{"compound": "AsCl5", "space_group": "C2/m, No. 12", "system": "at 0.5 GPa", "method": "r2SCANh", "calculated band-gap energy [eV]": 2.2}
{"compound": "Co2Pt2Ni", "space_group": "Imm2, No. 44", "system": "-0.75% biaxial strain in the (001) plane", "method": "PBEsol", "volume [Å³/atom]": 12}
{"compound": "velikite (Cu2HgSnS4)", "system": "-1.5% uniaxial strain along [100]", "method": "GAM", "elastic strain energy [meV per atom]": 0.675, "uniaxial stress (+ tensile, − compressive) [GPa]": -0.603}
{"compound": "BaSrAgSb", "space_group": "F-43m, No. 216", "method": "LDA", "remark": "doubtful: the gap is so narrow that the bands may be inverted", "directionally averaged hole effective mass (harmonic mean) [mₑ]": 0.233}